LAK on r2SCAN geometries predicts that an O atom (bonded to 2 Ga and 1 Zn; 2.68 Å from the defect) at interstitial H (charge -1; as a hydroxyl; nearest metals Ga at 2.3 Å, Ga at 2.4 Å, Ga at 2.7 Å, Zn at 2.7 Å and Zn at 2.7 Å) in amorphous-phase InGaZnO4 (remark: such values missed their lab check; a learned potential made the glass; the structure isn't a minimum in HSE06; it may ionize in a larger cell; metals trap two of the electrons, and in HSE06 such forms are almost never as stable as charge +1; includes a lasting rearrangement of the glass) has an oxygen-17 quadrupolar coupling C_Q of 4.39 MHz.